| compound | space group | system | theory | remark | result |
|---|---|---|---|---|---|
| magnesia (MgO) | - | Hf_Mg, charge +1, spin 1/2, about D4h symmetry, nucleus: O with 6 Mg at 2.08 to 2.11 Å, 4.71 Å from the atom with the most spin, mean of 8 alike | DFT-HSE06 | - | isotropic hyperfine parameter a for ¹⁷O -1.34 MHz; ¹⁷O dipolar hyperfine coupling T (A∥ = a_iso + 2T) -0.21 MHz; ¹⁷O quadrupole coupling constant 0.14 MHz; η_EFG 0.18; net unpaired spin inside the atomic Voronoi polyhedron 0.001 electrons |
| monoclinic gallium(III) oxide | - | (Be_Ga–Mg_Ga) defect complex, charge -1, spin 1/2, on the Ga site with 4 O at a mean 1.84 Å and the Ga site with 6 O at a mean 2.00 Å, about C1 symmetry, nucleus: O with 1 Be at 1.73 Å, 1 Ga at 1.91 Å and 1 Mg at 2.17 Å, with the most spin | r2SCAN on HSE06 geometries | in a test radical the isotropic part was over 25% off the all-electron value | isotropic hyperfine parameter a for ¹⁷O -97.1 MHz; ¹⁷O dipolar hyperfine coupling T (A∥ = a_iso + 2T) -114 MHz |
| monoclinic zirconium dioxide | - | (La_Zr–Ti_Zr) defect complex, charge -2, spin 1/2, about C1 symmetry, nucleus: O with 2 Zr at 2.03 to 2.06 Å and 1 Ti at 2.10 Å, 2.1 Å from the atom with the most spin | DD-PBE0 on HSE06 geometries | - | isotropic hyperfine parameter a for ¹⁷O 2.21 MHz; ¹⁷O dipolar hyperfine coupling T (A∥ = a_iso + 2T) -1.54 MHz; ¹⁷O quadrupole coupling constant -0.48 MHz; net unpaired spin inside the atomic Voronoi polyhedron 0.011 electrons |
| quartz-type germania | - | (Al_Ge–N_O) defect complex, charge 0, spin 1, about C1 symmetry, nucleus: O with 2 Ge at 1.74 Å, 3.05 Å from the atom with the most spin | r2SCAN on HSE06 geometries | in a test radical the isotropic part was over 25% off the all-electron value | isotropic hyperfine parameter a for ¹⁷O -4.17 MHz; ¹⁷O dipolar hyperfine coupling T (A∥ = a_iso + 2T) -1.28 MHz |
| monoclinic HfO2 | P21/c | Nb on Hf's site next to Y on Hf's site, charge -1, spin 1/2, about C1 symmetry, nucleus: O with 3 Hf at 2.10 to 2.28 Å and 1 Nb at 2.22 Å, 2.22 Å from the atom with the most spin | r2SCAN on HSE06 geometries | in a test radical the isotropic part was over 25% off the all-electron value | isotropic hyperfine parameter a for ¹⁷O -2.67 MHz; ¹⁷O dipolar hyperfine coupling T (A∥ = a_iso + 2T) -3.29 MHz |
| HZO (HfZrO4) | Pc | (Al_Zr–W_Hf) defect complex, polar orthorhombic phase, Hf and Zr in alternate (001) planes, charge -1, spin 1, about C1 symmetry, nucleus: O with 1 W at 2.03 Å, 1 Hf at 2.12 Å and 1 Zr at 2.16 Å, 2.03 Å from the atom with the most spin | r2SCAN on HSE06 geometries | in a test radical the isotropic part was over 25% off the all-electron value | isotropic hyperfine parameter a for ¹⁷O -2.08 MHz; ¹⁷O dipolar hyperfine coupling T (A∥ = a_iso + 2T) 2.07 MHz |
| rutile titania | - | Ni_Ti, charge +1, spin 1/2, about C1 symmetry, nucleus: O with 3 Ti at 1.89 to 2.05 Å, 2.78 Å from the atom with the most spin, mean of 2 alike | DD-PBE0 on HSE06 geometries | this charge is never the stable one; the ground state is unsure | isotropic hyperfine parameter a for ¹⁷O -3.95 MHz; ¹⁷O dipolar hyperfine coupling T (A∥ = a_iso + 2T) -4.80 MHz; ¹⁷O quadrupole coupling constant 1.44 MHz; net unpaired spin inside the atomic Voronoi polyhedron 0.027 electrons |
| corundum (aluminum oxide) | - | (Hf_Al–V_O) defect complex, charge -2, spin 1/2, about C1 symmetry, nucleus: O with 4 Al at 1.86 to 2.03 Å, 3.39 Å from the atom with the most spin | PBEsol on HSE06 geometries | - | isotropic hyperfine parameter a for ¹⁷O -48.5 MHz; ¹⁷O dipolar hyperfine coupling T (A∥ = a_iso + 2T) -4.82 MHz; ¹⁷O quadrupole coupling constant 1.82 MHz; net unpaired spin inside the atomic Voronoi polyhedron 0.040 electrons |
| zircon-type hafnium orthosilicate | - | Fe_Hf, charge -2, spin 2, about D2d symmetry, nucleus: O with 1 Si at 1.60 Å, 1 Hf at 2.15 Å and 1 Fe at 2.16 Å, 2.16 Å from the atom with the most spin, mean of 4 alike | PBEsol on HSE06 geometries | - | isotropic hyperfine parameter a for ¹⁷O -12.8 MHz; ¹⁷O dipolar hyperfine coupling T (A∥ = a_iso + 2T) -1.69 MHz; net unpaired spin inside the atomic Voronoi polyhedron 0.035 electrons |
| ZrSiO4 | I41/amd | interstitial H, charge 0, spin 1/2, about C1 symmetry, nucleus: O with 1 H at 0.99 Å, 1 Si at 1.69 Å and 2 Zr at 2.32 to 2.46 Å, 2.32 Å from the atom with the most spin | r2SCAN on HSE06 geometries | this charge is never the stable one; in a test radical the isotropic part was over 25% off the all-electron value | isotropic hyperfine parameter a for ¹⁷O 0.41 MHz; ¹⁷O dipolar hyperfine coupling T (A∥ = a_iso + 2T) -0.90 MHz |
| cubic Y2O3 | Ia-3 | Ca on Y's site next to a vacancy of O, charge 0, spin 1/2, on the Y site with 6 O at a mean 2.28 Å, about C1 symmetry, nucleus: O with 4 Y at 2.22 to 2.36 Å, 2.22 Å from the atom with the most spin | DFT-HSE06 | - | isotropic hyperfine parameter a for ¹⁷O -11.5 MHz; ¹⁷O dipolar hyperfine coupling T (A∥ = a_iso + 2T) -2.89 MHz; ¹⁷O quadrupole coupling constant 0.81 MHz; η_EFG 0.64; net unpaired spin inside the atomic Voronoi polyhedron 0.048 electrons; integrated s spin density inside the atomic PAW sphere 0.001 electrons |
| hexagonal lanthana | P-3m1 | (Al_La–Al_La) defect complex, charge +1, spin 1/2, about C1 symmetry, nucleus: O with 1 Al at 1.77 Å and 3 La at 2.53 to 2.66 Å, 3.04 Å from the atom with the most spin, mean of 2 alike | DFT-HSE06 | - | isotropic hyperfine parameter a for ¹⁷O -3.44 MHz; ¹⁷O dipolar hyperfine coupling T (A∥ = a_iso + 2T) -5.01 MHz; ¹⁷O quadrupole coupling constant -1.32 MHz; η_EFG 0.55; net unpaired spin inside the atomic Voronoi polyhedron 0.027 electrons; integrated s spin density inside the atomic PAW sphere 0.001 electrons |
| quartz (silicon dioxide) | P3_221 | (Ga_Si–Na_i) defect complex, charge +1, spin 1/2, about C1 symmetry, nucleus: O with 1 Si at 1.60 Å and 1 Ga at 1.78 Å, 2.73 Å from the atom with the most spin | PBEsol on HSE06 geometries | HSE06, which gave the structure, may spread the hole too far | isotropic hyperfine parameter a for ¹⁷O -3.70 MHz; ¹⁷O dipolar hyperfine coupling T (A∥ = a_iso + 2T) -23.0 MHz; ¹⁷O quadrupole coupling constant -4.16 MHz; net unpaired spin inside the atomic Voronoi polyhedron 0.146 electrons |
| tetragonal rutile stannic oxide | - | Zn_Sn, charge 0, spin 1, about C2v symmetry, nucleus: O with 2 Sn at 2.14 to 2.16 Å and 1 Zn at 2.32 Å, with the most spin, mean of 2 alike | DFT-HSE06 | a lower, rearranged state exists | isotropic hyperfine parameter a for ¹⁷O -25.3 MHz; ¹⁷O dipolar hyperfine coupling T (A∥ = a_iso + 2T) -66.9 MHz; ¹⁷O quadrupole coupling constant -14.1 MHz; η_EFG 0.41; net unpaired spin inside the atomic Voronoi polyhedron 0.924 electrons; integrated s spin density inside the atomic PAW sphere 0.013 electrons |